PBE gives PbZrO2Se (P4/mmm) (at 20 GPa) (remark: doubtful: the cells may differ in a second way, such as a distortion that only some of them made, so their differences needn't come from the stated change) a change in volume of -14.66 %.
PBE predicts that scheelite lanthanum niobate (at 6 GPa) has a change in volume of -4.948 %.
PBEsol gives PbCaTi2O6 (P4/mmm) (at 1.5 GPa) a change in volume of -0.770 %.
PBEsol predicts that dicobalt silicide (P63/mmc) (at 16 GPa) has a change in volume of -5.360 %.
PBEsol predicts that Cu4PtNi2Al (R-3m) (at 3 GPa) has a change in volume of -1.524 %.
PBEsol predicts that Mo6NiS8 (R-3) (at 8 GPa) has a change in volume of -7.108 %.
PBEsol gives Zr2Ni (I4/mcm) (at 2 GPa) a change in volume of -1.495 %.
r2SCAN predicts that LaBi2FeO6 (R3) (at 20 GPa) has a change in volume of -14.70 %.
PBE gives Li2TaNbO6 (R-3) (at 5 GPa) a change in volume of -3.216 %.
LDA gives SrFe2PbO6 (P4/mmm) (at 4 GPa) a change in volume of -2.145 %.
r2SCAN predicts that GeBi2S2Te2 (I-4m2) (at 8 GPa) has a change in volume of -11.55 %.
PBE+D3(BJ) predicts that Mg2CaHgO4 (R3m) (at 15 GPa) has a change in volume of -8.799 %.